formula; symmetry; case; theory; result; measured
Y₂CrNiSi₄(011) surface; Pmmn; -; r2SCAN; surface energy 1.5 J/m2; -
SrTiNb₂N₅; Amm2; -; r2SCAN; energy of formation -1.3 eV/atom; -
Ta₇C; C2/m; -; r2SCAN; energy of formation -0.2 eV/atom; -
LuCr2Ga4; I4/mmm; -; PBEsol; "density 9.00 g/cm³; energy above competing phases 72 meV/atom; states at Fermi level 0.59 per eV per atom"; -
Fe₂GaVO₆; Pna2₁; -; r2SCAN+U; "largest atomic moment 3.90 μB; magnetisation 0.00 T; lead of parallel spins over the best other order -145 meV per magnetic atom"; -
BaLa₅Ga₃; P6₃/mcm; -; r2SCAN; energy of formation -0.3 eV/atom; -
CoAg₆Sn; P4/nmm; -; r2SCAN; energy of formation 0.1 eV/atom; -
Ba₂MoO₄; Immm; -; r2SCAN+U; bulk modulus 122 GPa; -
KFeSe₂; C2/c; -; r2SCAN+rVV10; theoretical least direct gap 1.02 eV; -
red copper oxide; Pn3̄m; -; r2SCAN+U; energy of formation -0.5 eV/atom; formation enthalpy -168.6 kJ/mol (cubic)
MgNiPd₂; P4/mmm; double counting: fixed, bands: r2scan, kelvin: 600; r2SCAN+DMFT at 600 K with a fixed double counting; magnetic ions' share of the states at the poorer edge of the gap by DMFT, taken as 0 if there is no gap or a wide band sets it 0.00 %; -
barium monoferrite (BaFe2S4); I4/m; (100) surface; r2SCAN; ionization energy 5.8 eV; -
Cu₂RuO₄; P1̄; -; r2SCAN; energy of formation -0.9 eV/atom; -
tristrontium aluminate; I4/mmm; -; diffusion Monte Carlo on cohesion (with LDA's fixed nodes); cohesive energy by diffusion Monte Carlo 5.84 eV per atom; -
Sc₂Au₄ZnAl; Pmma; -; r2SCAN; "density 11.05 g/cm³; energy above competing phases 2 meV/atom; cohesive energy 4.07 eV/atom; states at Fermi level 0.23 per eV per atom"; -
TlRuO₃; Fd3̄m; -; r2SCAN; "largest atomic moment 1.04 μB; magnetisation 0.00 T; size of the spin polarisation at Fermi level 0.00 %; lead of parallel spins over the best other order -67 meV per magnetic atom"; -